First-principles data

* LiCr2TiSe6 in P-3m1, #164, pair of Cr_Ti and Ti_Cr antisite defects, charge: 0: r2SCAN+rVV10 energy to exchange two nearby atoms 0.02 eV
* LiZn(CO3)(OH) in Pmn21, #31, pair of Li_Zn and Zn_Li antisite defects, charge: 0: r2SCAN energy to exchange two nearby atoms 0.65 eV
* β-K2SO4-type barium orthosilicate, pair of Ba_Si and Si_Ba antisite defects, charge: 0: r2SCAN (remark: ends as another defect, in which an exchanged atom lies far from the site that it was given) energy to exchange two nearby atoms 7.59 eV
* Ba3Mn2O8 in R-3m, Ba and Mn on each other's sites, charge: 0: r2SCAN+U energy to exchange two nearby atoms 7.30 eV
* L12 ScPt3 in Pm-3m, #221, pair of Pt_Sc and Sc_Pt antisite defects, charge: 0: r2SCAN energy to exchange two nearby atoms 3.16 eV
* B2 VRu in Pm-3m, #221, Ru–V exchange defect, charge: 0: r2SCAN energy to exchange two nearby atoms 0.80 eV
* BaSbF5 in Pbcm, #57, pair of Ba_Sb and Sb_Ba antisite defects, charge: 0: r2SCAN energy to exchange two nearby atoms 1.41 eV
* Ba4In2Te2S5 in P4/mbm, #127, pair of Ba_In and In_Ba antisite defects, charge: 0: r2SCAN+rVV10 energy to exchange two nearby atoms 3.66 eV
* orthorhombic scandium tungstate, pair of Sc_W and W_Sc antisite defects, charge: 0: r2SCAN energy to exchange two nearby atoms 4.50 eV
* CuNbO3 in P21/c, Cu and Nb on each other's sites, charge: 0: r2SCAN (remark: ends as another defect, in which an exchanged atom lies far from the site that it was given) energy to exchange two nearby atoms 0.93 eV
* Nb3Ga2 in P4/mbm, #127, pair of Ga_Nb and Nb_Ga antisite defects, charge: 0: r2SCAN energy to exchange two nearby atoms 3.72 eV
* Ca4MgAu in F-43m, Ca and Mg on each other's sites, charge: 0: r2SCAN energy to exchange two nearby atoms 0.48 eV
* Sr3Al2As4 in C2/c, #15, pair of Al_Sr and Sr_Al antisite defects, charge: 0: r2SCAN+rVV10 energy to exchange two nearby atoms 3.47 eV
* chalcopyrite ZnGeP2 in I-42d, Ge and Zn on each other's sites, charge: 0: r2SCAN energy to exchange two nearby atoms 1.06 eV
* Ag3SnP7 in P21/m, #11, pair of Ag_Sn and Sn_Ag antisite defects, charge: 0: r2SCAN energy to exchange two nearby atoms 0.48 eV
* BaTm2O4 in Pnma, #62, pair of Ba_Tm and Tm_Ba antisite defects, charge: 0: r2SCAN energy to exchange two nearby atoms 2.59 eV
* LaOS in Cmce, #64, pair of O_S and S_O antisite defects, charge: 0: r2SCAN energy to exchange two nearby atoms 3.21 eV
* orthorhombic ruthenium sesquisilicide, pair of Ru_Si and Si_Ru antisite defects, charge: 0: r2SCAN energy to exchange two nearby atoms 3.98 eV
* Sr3AlAs3 in Cmce, Al and Sr on each other's sites, charge: 0: r2SCAN+rVV10 energy to exchange two nearby atoms 3.39 eV
* Mn2CoGe in Imm2, #44, pair of Co_Mn and Mn_Co antisite defects, charge: 0: r2SCAN energy to exchange two nearby atoms 0.20 eV
* InGa3O6 in Cm, #8, pair of Ga_In and In_Ga antisite defects, charge: 0: r2SCAN energy to exchange two nearby atoms 0.17 eV
* La8PTe4S3 in R-3m, #166, pair of La_Te and Te_La antisite defects, charge: 0: r2SCAN+rVV10 (remark: ends as another defect, in which an exchanged atom lies far from the site that it was given) energy to exchange two nearby atoms 6.48 eV
* Co5B2P in I4/mcm, #140, pair of B_Co and Co_B antisite defects, charge: 0: r2SCAN energy to exchange two nearby atoms 2.80 eV
* 2H-tin disulfide, pair of S_Sn and Sn_S antisite defects, charge: 0: r2SCAN+rVV10 energy to exchange two nearby atoms 4.47 eV